{"formula": "PdPt5Ag2", "sg": "Immm", "case": "-1.6% uniaxial strain along [001]", "xc": "r2SCAN meta-GGA", "remark": "without LO-TO splitting", "highest Γ-point phonon frequency [cm-1]": 215}
{"formula": "Cu2CoSiS4", "sg": "I-42m", "xc": "DFT (PBEsol)", "remark": "not the ground state; without LO-TO splitting", "highest Γ-point phonon frequency [cm-1]": 464}
{"formula": "BiHgOSe", "sg": "C2", "xc": "DFT (PBEsol)", "remark": "without LO-TO splitting", "highest Γ-point phonon frequency [cm-1]": 439}
{"formula": "ordered Mg0.25Cd0.25Zn0.5Te", "sg": "P3m1", "xc": "r2SCAN meta-GGA", "remark": "without LO-TO splitting", "highest Γ-point phonon frequency [cm-1]": 275}
{"formula": "CuFe3", "sg": "I4/mmm", "xc": "HSE06 hybrid DFT", "remark": "without LO-TO splitting", "highest Γ-point phonon frequency [cm-1]": 289}
{"formula": "vacancy-ordered double perovskite cesium hexabromotitanate", "xc": "DFT (PBEsol)", "remark": "without LO-TO splitting", "highest Γ-point phonon frequency [cm-1]": 249}
{"formula": "PbAuLa", "sg": "P63mc", "xc": "PET-OMAD-S (machine-learned potential)", "remark": "without LO-TO splitting", "highest Γ-point phonon frequency [cm-1]": 127}
{"formula": "AlPtZr", "sg": "P-62m", "xc": "HSE06 hybrid DFT", "remark": "without LO-TO splitting", "highest Γ-point phonon frequency [cm-1]": 332}
{"formula": "CdMg2I6", "sg": "C2/m", "xc": "r2SCAN+D3(BJ)", "remark": "without LO-TO splitting", "highest Γ-point phonon frequency [cm-1]": 243}
{"formula": "Pt3Ni", "sg": "Pmmm", "case": "at the lattice parameters of NiCu3", "xc": "MACE-MPA-0 (machine-learned potential)", "remark": "without LO-TO splitting", "highest Γ-point phonon frequency [cm-1]": 329}
{"formula": "ordered In0.8Ga0.2Sb", "sg": "I-4", "xc": "r2SCAN meta-GGA", "remark": "without LO-TO splitting", "highest Γ-point phonon frequency [cm-1]": 200}
{"formula": "VSSe", "sg": "P3m1", "case": "on the lattice of HfSSe", "xc": "r2SCAN+D3(BJ)", "remark": "without LO-TO splitting", "highest Γ-point phonon frequency [cm-1]": 319}
{"formula": "CsAcF4", "sg": "P4/mmm", "case": "+2% uniaxial strain along [001]", "xc": "DFT (PBEsol)", "remark": "without LO-TO splitting", "highest Γ-point phonon frequency [cm-1]": 344}
{"formula": "HfTi5C3", "sg": "P31m", "xc": "GFN1-xTB (tight binding)", "remark": "without LO-TO splitting", "highest Γ-point phonon frequency [cm-1]": 591}
{"formula": "ordered InAs0.8Sb0.2", "sg": "R3m", "case": "-1.5% [11-20] uniaxial strain", "xc": "DFT (PBEsol)", "remark": "without LO-TO splitting", "highest Γ-point phonon frequency [cm-1]": 217}
{"formula": "Cd2OS", "sg": "P3m1", "case": "at p = 1 GPa", "xc": "DFT-LDA", "remark": "without LO-TO splitting", "highest Γ-point phonon frequency [cm-1]": 430}